Simulation summary

## HfInPd2 [P4/mmm]
r²SCAN results
bulk modulus B0: 153 GPa

## Mn2GeAl [P4/mmm]
optB86b-vdW results
V/N: 12 Å³/atom

## Au4CeIn2Y [P4/mmm]
SOGGA11 results
remark: doubtful: the run may have ended in a false, metastable or unconverged electronic or spin state
net spin moment: 0.0 μ_B/atom

## NbO8TaV2 [Cmm2], ferromagnetic
GGA-PBEsol results
V/N: 11 Å³/atom

## FeMoCo16 [C2/m]
HISS results
net spin moment: 1.9 μ_B/atom

## Cs2F6Re [P-3m1], (0001) in-plane biaxial strain of -1.5%
HSE results
maximum site-projected spin moment: 1.551 μB

## Ba2OPSbZn2 [Cm]
HSE results
E_form: -1.2 eV atom⁻¹

## Al5W [R32], (10-10) in-plane biaxial strain of +2%
r²SCAN results
V/N: 16 Å³/atom